First-principles data

PtGeS (Pmn21) | r²SCAN | static permittivity 21
UO5S (No. 11) | r²SCAN | static permittivity 7
RaLiBr3 (No. 221) | r2SCAN+rVV10 | static permittivity 22
rutile-type zirconia | r²SCAN | static permittivity 34; vs experimental value: ZrO2 (phase not stated): static permittivity = 25
BaS3 (P-421m) | r2SCAN+rVV10 | static permittivity 11
ZrYbO3 (No. 161) | r²SCAN | static permittivity 25
LuBa2RbS4 (No. 65) | r2SCAN+rVV10 | static permittivity 13
RbAuP (Cmce) | r²SCAN | static permittivity 10